DFT results

formula  space group  functional  theoretical energy band gap [eV]  measured
Cr3TeI7  P3m1  DFT-HSE06  1.3  -
Fe2O3  C2/c, No. 15  r2SCAN+U  2.4  Fe2O3 (phase not stated): band gap 2.2 eV (bulk)
Ca2MnTeO6  Fm-3m  r2SCAN+U  1.2  -
BaZr(BO3)2  P21/m  DFT-HSE06  5.1  -
CdK4P2  R-3m, No. 166  DFT-HSE06  1.5  -
Bi2Cd2S11Zr3  P-3m1, No. 164  DFT-HSE06  1.3  -
W2Br3Cl3  Pmmn  r2SCAN+U+rVV10  3.7  -
As2CsNaO6  P1, No. 1  DD-r2SCANH with spin-orbit coupling  7.9  -